First-principles data

Q: What does r²SCAN give for rhombohedral ordered Ge0.2Si0.8 (space group R-3m) (remark: without LO-TO splitting)?
A: The maximum zone-center phonon frequency (no LO-TO splitting) is 507 1/cm.